orthorhombic cadmium chloride (CdCl2) (Pnnm), on the lattice of CaCl2 | GGA-PBEsol | static permittivity 17.2
orthorhombic gallium aluminum arsenide (GaAl4As5) (Imm2), +1% uniaxial strain along [001] | DFT-LDA | static permittivity 12.2
orthorhombic magnesium cadmium telluride (MgCd3Te4) (Amm2) | GGA-PBE (remark: doubtful) | static permittivity 11.1
SiC (P3m1), +1.2% biaxial strain in the (10-10) plane | GGA-PBEsol | static permittivity 10.7 [experiment: unstrained SiC (3C and 6H): static permittivity = 9.7]